Computed values

Within r2SCAN on HSE06 geometries, S substituting for C adjacent to Ti substituting for Si (SC–TiSi) in 4H-SiC (4H polytype, charge 0, spin 1, on the quasi-cubic site of C and the quasi-cubic site of Si, about C3v symmetry, nucleus: C with 3 Si at 1.81 to 1.83 Å and 1 Ti at 2.06 Å, 2.06 Å from the atom with the most spin, mean of 3 alike) (remark: in a test radical the isotropic part was over 25% off the all-electron value) is found to have an isotropic ¹³C hyperfine coupling a of -4.93 MHz and an axial ¹³C hyperfine coupling b (A∥ = a + 2b) of 1.41 MHz.